First-principles data

| Formula | Symmetry | Method | Result |
|---|---|---|---|
| orthorhombic GaCu3Ni | No. 63 | r²SCAN | zz component of the Ni electric-field-gradient tensor in its principal axis system -3.50 ×10²¹ V/m²; EFG asymmetry parameter η at the Ni site 0.75; Ni quadrupolar coupling magnitude 13.7 MHz; highest ν_NQR(Ni) 7.47 MHz; zz component of the Ga electric-field-gradient tensor in its principal axis system -1.26 ×10²¹ V/m²; EFG asymmetry parameter η at the Ga site 0.49 |
| rhombohedral GaCo4Mn2Si | No. 166 | r²SCAN | nearest-neighbour Co–Si distance 2.38 angstrom; nearest-neighbour Mn–Co distance 2.40 angstrom; nearest-neighbour Co–Ga distance 2.46 angstrom |
| Ba2CeInS5 | Cmc21 | r2SCAN+rVV10 shifted to the HSE06 gap | calculated excess of the optical onset over the energy gap 0.07 eV; direct absorption edge (α = 10 μm⁻¹) 5.06 eV; absorption coefficient at 589 nm from direct transitions 0.00 per μm; ideal solar cell efficiency for a 0.5 μm thick absorber with direct absorption only 10.4 % |
| Sc4Mg3Al | P4/mmm | r²SCAN | nearest-neighbour Sc–Al distance 2.97 angstrom; nearest-neighbour Sc–Mg distance 3.08 angstrom |
| SrIr3Sn2 | P6/mmm | r²SCAN | volume 20 Å³ per atom |
| tetragonal PtNi4Ca2Ge3 | No. 115 | r²SCAN | ratio of absorption cross-section to particle volume for a small sphere suspended in water at wavelengths of 400 to 700 nm 24 μm²/μm³; ratio of absorption cross-section to particle volume for a small sphere suspended in water at wavelengths of 700 to 1350 nm 5.8 μm²/μm³ |
| monoclinic CeCs2Cl4F2 | No. 12 | r2SCAN+rVV10 | conduction-band density-of-states effective mass 43 m0; effective density of states in the conduction band at 300 K 7e+21 per cm³; energy difference between the first and second conduction bands 0.15 eV; effective mass (holes) 5.3 m0; hole density-of-states effective mass 9.9 m0; valence-band effective DOS at 300 K 7.8e+20 per cm³ |
| rhombohedral FrCmS2 | No. 166 | HSE | calculated smallest direct gap 2.95 eV; calculated SOC-corrected band gap 2.70 eV |